First-principles data

Crystal, Space group, Case, Method, Remark, Result
TiMoS4, P-6m2, on the lattice of WMoS4, rev-vdW-DF2, doubtful, electronic DOS in a window of about ±0.2 eV centered on the Fermi energy 0.153 states/eV per atom
AlCu, R-3m, -, DFT-PBE, -, electronic DOS in a window of about ±0.2 eV centered on the Fermi energy 0.349 states/eV per atom; mean carrier speed at the Fermi energy 8.951 10⁵ m/s
orthorhombic hafnium monosilicide (HfSi), Cmmm, -, SCAN, -, electronic DOS in a window of about ±0.2 eV centered on the Fermi energy 0.397 states/eV per atom
hexagonal vanadium(III) nitride (VN), P6₃/mmc, +1% biaxial (0001) strain at constant perpendicular cell length, DFT-PBEsol, -, electronic DOS in a window of about ±0.2 eV centered on the Fermi energy 0.412 states/eV per atom; mean carrier speed at the Fermi energy 2.830 10⁵ m/s; strain energy per atom 4.184 meV atom⁻¹; average in-plane stress (σ_xx + σ_yy)/2 (tensile > 0) 8.040 GPa
WZrSeTe3, P3m1, -, WC, -, electronic DOS in a window of about ±0.2 eV centered on the Fermi energy 0.330 states/eV per atom
orthorhombic WMoN₂, Pmc2₁, +3% biaxial (100) strain at constant perpendicular cell length, DFT-PBE, -, electronic DOS in a window of about ±0.2 eV centered on the Fermi energy 0.414 states/eV per atom
orthorhombic PbSn, F222, (100) plane strained biaxially by +1%, DFT-PBEsol, -, electronic DOS in a window of about ±0.2 eV centered on the Fermi energy 0.547 states/eV per atom; strain energy per atom 1.814 meV atom⁻¹; average in-plane stress (σ_xx + σ_yy)/2 (tensile > 0) 1.036 GPa
tetragonal AgGaV₂O₆, P4/mmm, in the AgInV₂O₆ lattice, DFT-PBE, -, electronic DOS in a window of about ±0.2 eV centered on the Fermi energy 0.303 states/eV per atom